SiH₃Cl* dissociating to SiH₂Cl* + H* on Co/Si-terminated CoSi(100) at 3.2 Me-amd/nm², 1.56 nm² cell, Me-amd: N,N'-dimethylacetamidinate by optB88-vdW//rev-vdW-DF2 (remark: not checked against measurements; the surface itself rearranges; the layer rearranges into a higher form than its reference, and a lower one may exist; it may split as it lands; the layer rearranges into a lower form than its reference; the layer has a lower arrangement that the search missed) → reaction energy (each species adsorbed separately) -0.53 eV
the reaction IrCp(CO)2* → Ir(CO)2* + (Cp)* on Ir(111) precovered with 5.0 O per nm², 1.61 nm² cell by optB88-vdW//rev-vdW-DF2 (remark: the same calculation in rev-vdW-DF2 missed its lab check on clean surfaces' barriers; DFT didn't follow the whole path) → energy of the transition state relative to the gas-phase reactant -2.31 eV, energy of the transition state less that on the clean surface, both relative to the gas 0.71 eV
the gas-phase protolysis BH(CH3)2 + H2 → BH2CH3 + CH4 by CCSD(T)//ωB97X-D3(BJ) → reaction enthalpy at 298 K -4.0 kJ/mol
α-alumina [R-3c], Bi replacing Al, defect charge +2, conc. 1E20 cm-3, w/o free-carrier scattering, directional avg. by r2SCAN + T-matrix and Boltzmann transport (remark: this method missed its lab check on dopants that give free carriers; may not be converged in the phonon mesh) → lattice thermal conductivity at 300 K (with only the defect's mass change) 27.4 W/(m K)
SiC [P63mc], interstitial F at the C core of the basal 30° Shockley partial, 4H polytype, Burgers vector 1/3⟨1-100⟩, line along ⟨11-20⟩, glide plane (0001), core structure: glide set, with its core atoms paired along the line, one defect per 12.3 Å of line by dielectric-dependent r2SCAN hybrid on r2SCAN geometries (remark: the same calculation in r2SCAN missed its lab check in Si) → binding energy to the dislocation (positive if they attract, charge -1) 3.62 eV
α-In₂Se₃-type monolayer Al₂S₂Se (S-Al-S-Al-Se, bottom to top), reversed state with the fourfold cation uppermost, in-plane lattice held at the polar value, polar state having the fourfold cation beneath by DFT-LDA (remark: not checked against measurements) → valence band maximum relative to the vacuum above -5.341 eV, conduction band minimum relative to the vacuum above -3.098 eV
α-quartz SiO₂ (101̄0) slab, vicinal silanol coverage 7.6 nm⁻², etch step (*O)3Si(OH) + H2O(g) + H2O(g) → (*O)2Si(OH)2 + *OH + H2O(g) (H2O breaking the Si-O back bond, with a second H2O as the proton's relay), 1.31 nm² surface cell by RPBE//r2SCAN+rVV10 (remark: not checked against measurements; a better way to the gas may need less) → desorption energy of the gaseous product 0.39 eV
zincblende GaAs [F4̄3m], V(As)-Ga(As) pair, charge +1, atom: As with 4 Ga at 2.41 to 2.50 Å, 4.6 Å from the defect by PBEsol ΔSCF on r2SCAN geometries (remark: such values missed their lab check; one k-point can split like atoms by about 0.3 eV) → core-level As 3d binding-energy shift (relative to the perfect crystal) 0.29 eV
interstitial H in amorphous In-Ga oxide (In:Ga = 1:2), 180-atom sample no. 7 by r2SCAN + transition-state theory (remark: a learned potential made the glass; not checked against measurements) → ratio of the proton's diffusivity to the deuteron's (at 100 °C) 2.2, ratio of the proton's diffusivity to the deuteron's (at 200 °C) 1.9
a single Ti adatom on diamond(111), with one H on each top C atom by HSE06+D3(BJ)//r2SCAN+rVV10 (remark: the same calculation in r2SCAN+rVV10 missed its lab check on metal adatoms) → adsorption energy from the free atom (negative if bound) -0.451 eV
gaseous ZrHF2, name: difluorohydridozirconium by binary-encounter-Bethe (BEB) theory on G0W0 levels//ωB97X-D3(BJ) (remark: not checked against measurements) → peak total electron-impact ionization cross section 7.44 Å², electron energy at the peak of the ionization cross section 88 eV
amorphous multicomponent oxide with In, Ga and Zn cations in a mole ratio of 2:3:1, O atom (bonded to 2 Ga at 1.80 to 1.81 Å), no defects, quench #5 by LAK on r2SCAN geometries (remark: such values missed their lab check; a learned potential made the glass) → quadrupole coupling C_Q of ¹⁷O -4.47 MHz
zincblende InP [F4̄3m], Ga(P) center, charge -1, spin 1/2, about C1 symmetry, nucleus: P with 4 In at 2.56 to 2.57 Å, 4.24 Å from the atom with the most spin by HSE (remark: the isotropic part lacks core polarization) → principal ³¹P hyperfine value (smallest in size) 43.1 MHz, principal ³¹P hyperfine value (middle in size) 45.1 MHz, principal ³¹P hyperfine value (largest in size) 101 MHz
amorphous multicomponent oxide with In, Ga and Zn cations in a mole ratio of 2:1:2, O atom (of a hydroxyl; neighbours Ga at 2.10 Å (which has 5 O), Zn at 2.14 Å (5 O), In at 2.19 Å (6 O); H at 0.971 Å; 0.97 Å from the defect) at interstitial H (charge -1; as a hydroxyl; nearest metals Ga at 2.3 Å, Ga at 2.5 Å, Ga at 2.6 Å, Zn at 2.6 Å and In at 2.6 Å) by LAK on r2SCAN geometries (remark: such values missed their lab check; a learned potential made the glass; metals trap two of the electrons, and in HSE06 such forms are almost never as stable as charge +1; includes a lasting rearrangement of the glass) → quadrupole coupling C_Q of ¹⁷O -6.30 MHz, field-gradient asymmetry η 0.45
monoclinic (P21/c) Hf0.5Zr0.5O2 with Al on 6.25% of the cation sites and H on 3.12% of the anion sites, stress-free, one quasi-random Hf15Zr15Al2O62H2 cell by HSE → mean static permittivity (at fixed strain) 17.7, lowest principal static permittivity (at fixed strain) 15.1, middle principal static permittivity (at fixed strain) 18.1, highest principal static permittivity (at fixed strain) 20.0
HfO₂ with the monoclinic P21/c structure, Lu acceptors on 6.25% of the cation sublattice, O-site vacancies (1.56%) providing charge compensation, in-plane lattice fixed to the polar phase's (001) plane at +2% biaxial strain, most stable orientation of this phase, one Hf₃₀Lu₂O₆₃ special quasirandom structure by r²SCAN (remark: not checked against measurements) → shortest edge of the pseudocubic cell 5.141 Å, middle edge of the pseudocubic cell 5.143 Å, longest edge of the pseudocubic cell 5.360 Å
aqueous conversion of [Mo(C2O4)(OH)2(H2O)2] (distorted octahedral, triplet, ligand bound by 2 carboxyl O) to [MoO(C2O4)(H2O)3] (octahedral, singlet, ligand bound by 2 carboxyl O), balanced by liquid water; ligand, in any protonation state: oxalate by ωB97M-V/SMD//B3LYP-D4 with no outer waters (remark: not checked against measurements) → standard Gibbs energy change at 25 °C -7.4 kJ/mol
aqueous conversion of [Ca(HSO4)(H2O)7]⁺ (square antiprismatic, singlet, ligand bound by 1 sulfuryl O, protonated at sulfuryl O) to [Ca(HSO4)(H2O)5]⁺ (pentagonal bipyramidal, singlet, ligand bound by 2 sulfuryl O, protonated at sulfuryl O), balanced by liquid water; ligand, in any protonation state: sulfate by ωB97M-V/SMD//B3LYP-D4 with no outer waters (remark: not checked against measurements) → standard Gibbs energy change at 25 °C 3.4 kJ/mol
amorphous multicomponent oxide with In, Ga and Zn cations in a mole ratio of 3:2:1, O atom (bonded to 2 In and 2 Ga; to 1 In and 2 Ga without the defect; 2.43 Å from the defect) at an O vacancy holding one H (charge -1; as H on metal; the missing O was bonded to 1 In, 1 Ga and 2 Zn; nearest metals Ga at 1.8 Å, Zn at 1.8 Å, In at 2.4 Å, Zn at 2.4 Å and Ga at 2.6 Å) by r²SCAN (remark: not checked against measurements; a learned potential made the glass; it may ionize in a larger cell; metals trap two of the electrons, and in HSE06 such forms are almost never as stable as charge +1; without the cell's charged background, about 0.2 eV higher per unit of positive charge; with the core hole its sign may differ) → initial-state O 1s binding-energy shift (relative to its element's mean in the defect-free film) -0.15 eV, initial-state O 1s binding-energy shift (relative to the same atom without the defect) -0.24 eV
gaseous Mo(C4H6)(CO)3, name: (butadiene)tricarbonylmolybdenum by G0W0@ωB97X-D3(BJ)//ωB97X-D3(BJ) (remark: not checked against measurements) → binding energy of occupied level 1 (counted from the highest, with levels of like energy grouped) 7.6 eV, binding energy of occupied level 2 (counted from the highest, with levels of like energy grouped) 8.2 eV, binding energy of occupied level 3 (counted from the highest, with levels of like energy grouped) 10.3 eV, binding energy of occupied level 4 (counted from the highest, with levels of like energy grouped) 12.0 eV, binding energy of occupied level 5 (counted from the highest, with levels of like energy grouped) 13.4 eV, binding energy of occupied level 6 (counted from the highest, with levels of like energy grouped) 14.0 eV
GaN [P63mc], ordered alloy with Sc on 1 of 4 Ga sites, wurtzite structure, neutral Ga3ScN4 cell of symmetry P3m1, Sc fills whole (0001) planes, in shear on (10-10) along [-12-10], other stresses relaxed by r²SCAN (remark: a metastable form, as the cell has a lower one with no load) → strain energy (at 1.4% shear strain) 0.7 meV/atom, strain energy (at 3.5% shear strain) 4.4 meV/atom, strain energy (at 7% shear strain) 17.3 meV/atom, strain energy (at 10.5% shear strain) 37.9 meV/atom, strain energy (at 14% shear strain) 65.1 meV/atom, strain energy (at 17.5% shear strain) 97.3 meV/atom
bare tetragonal SrTiO3(001), TiO2-ended, ordered monolayer of the amine C8H19N (R-NH2 → RNH2*, R = octyl) by optB88-vdW on rev-vdW-DF2 geometries (remark: not checked against measurements; a small difference, which magnifies errors) → reaction energy per added molecule (on going from 3.30 to 4.95 per nm², negative if favourable) -1.7 eV
bare β-Si₃N₄ (0001) surface, O atom (bonded to C, and to Si of the surface; one of 2 alike) of intact adsorbed CoCp(CO)2, θ = 0.67 nm⁻² by PBEsol ΔSCF on r2SCAN+rVV10 geometries (remark: not checked against measurements; the surface is metastable, as it has a lower form) → core-level O 1s binding-energy shift (relative to O bonded to C in gaseous CoCp(CO)2) -1.08 eV
amorphous indium-gallium oxide (3:1 In:Ga), Ga atom (bonded to 4 O at 1.81 to 1.89 Å), no defects, quench #8 by LAK on r2SCAN geometries (remark: such values missed their lab check; a learned potential made the glass) → quadrupole coupling C_Q of ⁷¹Ga -17.7 MHz